Compound  Symmetry  System  experiment  Theory  Remark  Electron affinity (EA) [eV]
(110) rutile TiO2 surface  P4_2/mnm  9.7 Å film  TiO2 (rutile, P42/mnm): electron affinity = 4 eV  DFT-PBEsol  -  6.04
(11-20) Ga2NAs surface  R3m  7.2 Å film  -  DFT-PBE  doubtful: the cell isn't fully relaxed  3.73
SnSe2  -  ultrathin sheet  -  DFT-PBE  -  5.26
LiF  Fm-3m  (001) surface, 9.8 Å film  LiF (Fm-3m): electron affinity = 1 eV (nanostructure, 15 nm nanocrystalline film on Si(001), not epitaxial, (e)  HSE06+D3(BJ)  -  0.88
(11-20) RbSbF6 surface  R-3  11.6 Å film  -  DFT (LDA)  -  4.94
rhombohedral MoS2  -  ultrathin sheet, 1 layer  MoS2 (P63/mmc): electron affinity = 4 eV  HSE06@PBE  doubtful: the step to a band edge, which was taken from another method's bands, may not hold here  3.81
(100) Si3GeSn2 surface  Imm2  4.1 Å film, hydrogen-capped  -  DFT (LDA)  -  3.51
sylvite (KCl)  -  (110) face, 13.3 Å film  KCl (Fm-3m): electron affinity = 0.38 eV (single crystal, additively coloured crystal with K colloids, 300-450 C, assuming metal work function 2.2 eV, electronic conductivity temperature dependence)  HSE06@PBE  -  1.17
(11-20) InGa2As2Bi surface  P3m1  8.6 Å film  -  DFT-PBE  -  3.98
Mo2SSe2Te  P2_1/m  ultrathin sheet, 1 layer  -  DFT-PBE  doubtful  3.72
(001) InScAl2O6 surface  P2_1/c  10.3 Å film  -  PBEsol0  -  4.54
In2AlN3  -  (100) film, about 10 Å thick (on the ordered crystal's own axes), with Sc for the outermost In  -  DFT-PBE  -  2.06
InTe  P63/mmc  sheet, 2 layers  -  HSE06@PBE  -  3.78
InAlSSe  -  sheet  -  DFT-r2SCAN  doubtful  3.40
(0001) A-La2O3 surface  -  18.1 Å film  La2O3 (P-3m1): electron affinity = 1.9 eV  DFT-PBEsol  -  1.61
Ge2SbScSe5  P3m1  sheet, 1 layer  -  rev-vdW-DF2  doubtful  4.34